Formula & Space group & Case & Functional & Remark & Result \\
\hline
HfO2 & Pca21 & C on O's site next to C on O's site, charge +4, at a 4-fold site of O, C1 symmetry, local vibrational mode: the 3rd highest of 4 & r2SCAN & - & E$_{kin}$(atom)/E$_{kin}$(mode) for the other of the two C atoms in the defect 0.28; proportion of the vibrational mode's kinetic energy carried by an O neighbour 1.37 Å away from the C of the defect (greater share of 2 such neighbours) 0.28; mode kinetic energy fraction on O at 1.37 Å from the defect C atom (lower value of 2 such neighbors) 0.26; mode kinetic energy fraction on one of the two defect C atoms 0.15 \\
AlSc & Pm$\bar{3}$m, cubic & Sn diffusion via vacancies, Al-substitutional, in a pair with V_Al, rich limits at Δμ$_{i}$ = 0 or zero vacancy formation energy, whichever is reached first, without other compounds & r2SCAN & this method missed its lab check; the whole cell distorts, so it may depend on the cell's size; an upper bound; diffusion in real samples may be far faster & diffusion activation energy at the equilibrium vacancy concentration under Sc-rich conditions 2.95 eV; diffusion activation energy at the equilibrium vacancy concentration under Al-rich conditions 3.93 eV \\
a-In–Ga–Zn–O with cation ratio In:Ga:Zn = 2:1:1 & - & In atom (bonded to 5 O; to 6 O without the defect; 3.70 Å from the defect) at an O vacancy holding two H (charge +2; as one H on metal and a hydroxyl; the missing O was bonded to 1 In, 2 Ga and 1 Zn; nearest metals Ga at 1.7 Å, Zn at 2.0 Å, In at 2.2 Å, Ga at 2.9 Å and In at 3.8 Å) & LAK on r2SCAN geometries & such values missed their lab check, which had only other elements; a learned potential made the glass & indium-115 quadrupolar coupling C_Q 240 MHz \\
scandium trialuminide & Pm$\bar{3}$m, cubic & randomly distributed substitutional Ge on Al sites, 16% of Al sites, equivalent to 12.0 per 100 total lattice sites & LDA on PBEsol geometries & - & density of states at the Fermi level 0.37 states/(eV atom) \\